HSE06 + spin-orbit coupling predicts that In0.3125Al0.4375Ga0.25N/In0.3125Al0.6875N on Mg0.25Zn0.75O(10−10) (remark: the electron barrier from the first layer into the second missed its lab check) has a CBO (In0.3125Al0.6875N relative to In0.3125Al0.4375Ga0.25N) of 0.219 eV.
DFT-r2SCAN gives SmOCl [P4/nmm] a Raman peak area percent (strongest line) of 34.
r2SCAN with HSE06 band edges gives a bismuth antisite on the tungsten site in Aurivillius-phase Bi2W2O9 [Pbcn, no. 60] an E(0/-1) - E_VBM of 0.71 eV and an E_CBM - E(0/-1) of 2.86 eV.
r2SCAN+rVV10 and r2SCAN predicts that monoclinic Ca6Te5 [C2/m, no. 12] has a hole effective mass including the polaron correction of 2.9 mₑ.
DFT-r2SCAN predicts that the 197Au Mössbauer resonance in rhombohedral KLi2Au2As2 [R-3m, no. 166] has a QS(Au) of 2.65 mm/s, an Au-site V_zz of 25.0 ×10²¹ V/m² and an Au quadrupolar asymmetry parameter η_Q of 0.00.
r2SCAN with HSE06 band edges predicts that a manganese atom occupying a gallium lattice site in tetragonal AgHg2GaS4 [I-42m, no. 121] (under the most favorable growth conditions for the defect) (remark: further charges may be stable) has a midgap formation energy of 0.55 eV.
DFT-r2SCAN predicts that amorphous Mo-Ta-Ni (29 at.% Ta and 12 at.% Ni, balance Mo) (remark: a learned potential made the glass; the density missed its lab check) has a Young's modulus of 130.763 GPa.
DFT-r2SCAN gives tetragonal RhPt6Cu [P4/mmm, no. 123] a Rh-site V_zz of 0.29 ×10²¹ V/m².
r2SCAN + spin-orbit coupling gives tetragonal TiMnGa2 [P4/mmm, no. 123] a MAE/V of -0.13 MJ/m³ and a magnetocrystalline anisotropy energy of -0.050 meV per magnetic atom.
DFT-r2SCAN predicts that CaIrGa [Imma] has an Ir-site V_zz of -26.4 ×10²¹ V/m² and an Ir quadrupolar asymmetry parameter η_Q of 0.54.
r2SCAN+rVV10 with HSE06 band edges gives interstitial hydrogen in α-titanium nitride bromide [Pmmn, no. 59] an E(+1/0) - E_VBM of 1.59 eV.
DFT-r2SCAN predicts that tetragonal Zr2IrGa2 [P4/mnc, no. 128] has an unsigned quadrupole coupling constant (QCC) of Ir of 110 MHz and a highest Ir NQR frequency of 55.2 MHz.
r2SCAN + spin-orbit coupling gives Fe2MnAl [P4/mmm] a local orbital moment on Fe for spin quantisation along the c axis of 0.048 Bohr magnetons, a local orbital moment on Mn for spin quantisation along the c axis of 0.004 Bohr magnetons, an orbital moment per Fe atom (M ∥ a) of 0.055 Bohr magnetons and an orbital moment per Mn atom (M ∥ a) of 0.010 Bohr magnetons.
r2SCAN+rVV10 gives RhTe(10-11) on top of As2Se3(010) (remark: this method failed a lab check: work of separation) a work per unit area to separate the interface into two free surfaces of 0.58 J m-2.
r2SCAN+U predicts that NaEuCoH6 [F-43m] has a magnetic ordering (Curie) temperature of 2.4 K, a mean-field transition temperature T_MF of 3.1 K, a Curie-Weiss temperature θ_CW of 3.1 K, a spin-wave bandwidth of 0.31 meV, a spin-wave stiffness coefficient of 0.93 meV Å² and an A_ex of 0.03 pJ/m.
DFT-r2SCAN predicts that hexagonal Ta4AuC3 [P6_3/mmc, no. 194] has an Au-site V_zz of -38.5 ×10²¹ V/m², an Au quadrupolar asymmetry parameter η_Q of 0.00, an unsigned quadrupole coupling constant (QCC) of Au of 509 MHz and a highest Au NQR frequency of 255 MHz.
HSE06 + spin-orbit coupling predicts that the interface of In0.0625Al0.75Ga0.1875Sb with In0.375Ga0.625Sb, coherently strained to (110)-oriented AlSb has a theoretical band gap of In0.375Ga0.625Sb of 0.348 eV.
DFT-r2SCAN gives tetragonal CaFeAuP [P4/nmm, no. 129] a Néel point of 378 K and a velocity of the slowest spin waves of 10 km s⁻¹.
r2SCAN+rVV10 gives tetragonal Cs9GaO4 [I4/mcm, no. 140] a Ga–O nearest-neighbor distance of 1.88 Å, a Cs–O nearest-neighbor distance of 2.86 Å and a minimum Cs–Cs interatomic distance of 4.02 Å.
r2SCAN+rVV10 gives P-62m TaN(10-10) on P-3m1 SnSe2(0001) (remark: this method failed a lab check: work of separation) a work per unit area to separate the interface into two free surfaces of 2.24 J m-2.
DFT-r2SCAN predicts that monoclinic Mg2MnTcN4 [P2, no. 3] has a hole effective mass at 2 degrees from the crystallographic a direction of 0.41 mₑ, an effective hole mass parallel to b of 1.2 mₑ and a hole effective mass at 2 degrees from the direction perpendicular to the ab plane of 1.8 mₑ.
r2SCAN+rVV10 with HSE06 band edges gives P63/mmc MoS2(0001) on C2/c Bi2Se3O10(110) (remark: this method missed its lab check) a CBO (MoS2 relative to Bi2Se3O10) of -0.79 eV.
r2SCAN with HSE06 band edges gives a zinc self-interstitial in orthorhombic BaZnF4 (barium zinc fluoride) [Cmc2_1, no. 36] (under the most favorable growth conditions for the defect) (remark: further charges may be stable) a midgap formation energy of -0.48 eV.
DFT-r2SCAN gives tetragonal Ti4CrAl3 [P4/mmm, no. 123] a magnetic ordering (Curie) temperature of 350 K and a spin-wave bandwidth of 416 meV.
HSE06 + spin-orbit coupling gives rhombohedral Ge2TeSe [R-3m, no. 166] a thermopower of the undoped material at 300 K assuming DOS-proportional scattering of 658 uV/K, a thermopower of the undoped material at 600 K assuming DOS-proportional scattering of 378 uV/K and a thermopower of the undoped material at 900 K assuming DOS-proportional scattering of 256 uV/K.
r2SCAN with HSE06 band edges gives a vacancy on the oxygen sublattice in monoclinic SrV2O6 (strontium metavanadate) [C2/m, no. 12] (Wyckoff position 4i (0.02, 0, 0.68)) (remark: further charges may be stable; The perfect crystal gains by a distortion that a defect or a carrier set off in another calculation, so it is probably unstable at 0 K, and these numbers are for the undistorted form) an E(+1/0) - E_VBM of 2.85 eV and an E_CBM - E(+1/0) of 1.15 eV.
DFT-r2SCAN gives hexagonal CaRu2 [P6_3/mmc, no. 194] a Curie-Weiss temperature θ_CW of 168 K.
DFT-r2SCAN gives Ba2ScGeO6 [Fm-3m] a spin-wave stiffness coefficient of 702 meV Å² and an A_ex of 2.1 pJ/m.
r2SCAN + spin-orbit coupling gives tetragonal HfZr4Co5 [P4/mmm, no. 123] a MAE/V of -0.11 MJ/m³ and a magnetocrystalline anisotropy energy of -0.022 meV per magnetic atom.
Experiment gives Cu2Sb (P4/nmm) a formation enthalpy of -11.7 kJ/mol (298 K). MS2 gives Cu2Sb [P4/nmm] a formation energy from the elements of -0.02 eV per atom.
r2SCAN + spin-orbit coupling gives orthorhombic VCr2Si [Ama2, no. 40] a MAE/V of 0.0045 MJ/m³ and a magnetocrystalline anisotropy energy of 0.0013 meV per magnetic atom.
r2SCAN+rVV10 and r2SCAN gives BeSiSb2 [I-42d] a m*_pol (electron) of 0.36 mₑ.